{"compound": "Nb2V4N3", "space_group": "C2", "method": "PET-OMat-S (machine-learned potential)", "remark": "without LO-TO splitting", "highest zone-center phonon frequency [cm-1]": 687}
{"compound": "Al2S2IBr", "space_group": "Cm", "system": "+3.6% shear strain between [010] and [100]", "method": "rev-vdW-DF2", "remark": "without LO-TO splitting", "highest zone-center phonon frequency [cm-1]": 474}
{"compound": "In2AlNAs2", "space_group": "Cm", "method": "PET-OMAD-S (machine-learned potential)", "elastic Debye temperature [K]": 304.0}
{"compound": "Rb2KInI2Br2", "space_group": "P2/m", "method": "DFT (PBEsol)", "mean electronic relative permittivity": 3.432, "long-wavelength refractive index (mean over directions)": 1.853}
{"compound": "Tl2PdCl3Br", "space_group": "Amm2", "method": "MACE-MPA-0 (machine-learned potential)", "bulk modulus [GPa]": 11}
{"compound": "Eu2Cu2SiGe", "space_group": "P-6m2", "method": "PBEsol+SOC", "density of states within about 0.2 eV of the Fermi level [states/eV per atom]": 2.139, "largest spin moment on one atom [μB]": 6.350, "largest orbital moment on one atom, in size [μB]": 0.568}
{"compound": "GeAs2Te4", "space_group": "R-3m", "system": "uniaxial [1-100] strain of -3.6%, laterally clamped", "method": "rVV10", "remark": "without LO-TO splitting", "highest zone-center phonon frequency [cm-1]": 187}
{"compound": "Pd2AgSb", "space_group": "Fm-3m", "method": "MACE-MPA-0 (machine-learned potential)", "bulk modulus [GPa]": 110}
{"compound": "ZnZr", "space_group": "P-3m1", "method": "DFT (r2SCAN)", "density [g/cm³]": 6.597, "mean distance to the nearest neighbour [Å]": 2.795, "lattice constant a [Å]": 3.172, "lattice constant c [Å]": 9.046, "mean distance from the Zn site to its 12 nearest neighbours [Å]": 2.984}
{"compound": "InSe", "space_group": "C2/m", "method": "PET-OMat-S+D3(BJ) (machine-learned potential)", "formation energy [eV/atom]": -0.47, "experimental value": "InSe (phase not stated): formation enthalpy = -28 kcal/mol, or -0.607 eV/atom (298 K)"}
{"compound": "Ti2Hf5C7", "space_group": "R3m", "method": "DFT (r2SCAN)", "lowest optical phonon at the zone centre (negative if imaginary) [cm⁻¹]": 41.88}
{"compound": "PbSiO3", "space_group": "Pm-3m", "method": "AFQMC", "cohesive energy [eV/atom]": 5.255}
{"compound": "CrB-type yttrium monosilicide", "space_group": "Cmcm", "system": "uniaxial [100] strain of +1.6%, laterally clamped", "method": "hybrid DFT (HSE06)", "lowest optical phonon at the zone centre (negative if imaginary) [cm⁻¹]": 149.7}
{"compound": "YSc2", "space_group": "R-3m", "method": "optB86b-vdW", "density of states within about 0.2 eV of the Fermi level [states/eV per atom]": 1.675, "mean Fermi velocity [10⁵ m/s]": 2.161}
{"compound": "AlMoPt6", "space_group": "P4/mmm", "method": "HSE12", "calculated band gap [eV]": 0.00}
{"compound": "Ni2Sn", "space_group": "P4/nmm", "method": "MACE-MPA-0 (machine-learned potential)", "remark": "without LO-TO splitting", "highest zone-center phonon frequency [cm-1]": 202}
{"compound": "Ti2NbGe3", "space_group": "P-6m2", "method": "MACE-MPA-0 (machine-learned potential)", "volume [Å³/atom]": 16.4}
{"compound": "Ag2AlSn", "space_group": "P4/mmm", "method": "DFT (r2SCAN)", "density [g/cm³]": 7.883, "mean distance to the nearest neighbour [Å]": 2.955, "lattice constant a [Å]": 4.179, "lattice constant c [Å]": 4.360, "mean distance from the Al site to its 12 nearest neighbours [Å]": 2.998}
{"compound": "ordered Ba0.5Sr1.5MgAs2", "space_group": "Cm", "system": "ε_[001] = +0.75%, uniaxial", "method": "DFT (PBEsol)", "remark": "doubtful", "mean electronic relative permittivity": 9.124, "long-wavelength refractive index (mean over directions)": 3.021}
{"compound": "Sc2O2Se", "space_group": "P-3m1", "method": "PBEsol on HSE06 bands + spin-orbit coupling", "electron mobility at 300 K (mean over directions) [cm²/(V s)]": 57.25, "electron mobility at 300 K (in the basal plane) [cm²/(V s)]": 62.62, "electron mobility at 300 K (along c) [cm²/(V s)]": 46.51, "electron mobility at 300 K (along the stress) [cm²/(V s)]": 46.51, "electron mobility at 300 K (across the stress, on average) [cm²/(V s)]": 62.62, "hole mobility at 300 K (mean over directions) [cm²/(V s)]": 64.43}
{"compound": "GdSnN", "space_group": "P4/nmm", "system": "at 2 gigapascals", "method": "DFT (r2SCAN)", "volume [Å³/atom]": 21.5}
{"compound": "Ti4C3N", "space_group": "Pm-3m", "method": "DFT-LDA", "calculated band gap [eV]": 0.00}
{"compound": "Rb2Li2SeTe", "space_group": "P4mm", "method": "hybrid DFT (HSE06)", "remark": "doubtful: it includes the strain energy of another functional's geometry", "formation energy [eV/atom]": -1.23}
{"compound": "Sr2Ag3In", "space_group": "Cm", "method": "DFT (PBEsol)", "lowest optical phonon at the zone centre (negative if imaginary) [cm⁻¹]": 62.24}
{"compound": "W3Ge5As", "space_group": "C2", "system": "fixed Ta3Ge5As cell", "method": "DFT (r2SCAN)", "remark": "without LO-TO splitting", "highest zone-center phonon frequency [cm-1]": 245}
{"compound": "CaGeF6", "space_group": "Fm-3m", "method": "DFT (r2SCAN)", "volume [Å³/atom]": 16.5}
{"compound": "divanadium pentasulfide", "space_group": "P2_1/m", "system": "+1% (001) biaxial strain", "method": "r2SCAN+D3(BJ)", "volume [Å³/atom]": 20.3}
{"compound": "AgAl4", "space_group": "C2/m", "method": "DFT (r2SCAN)", "volume [Å³/atom]": 16.3}
{"compound": "Co3AlGa2", "space_group": "P-3m1", "method": "DFT (r2SCAN)", "formation energy [eV/atom]": -0.32}
{"compound": "GaAlN2", "space_group": "I-42d", "method": "DFT (r2SCAN)", "calculated smallest direct gap [eV]": 3.428}
{"compound": "Nb2W2MoC5", "space_group": "P3m1", "method": "DFT (r2SCAN)", "phonon-limited resistivity at 300 K [μΩ cm]": 35.7}
{"compound": "ZnSiO3", "space_group": "R3c", "method": "DFT (r2SCAN)", "hole mass (harmonic mean over directions) [m_e]": 1.984}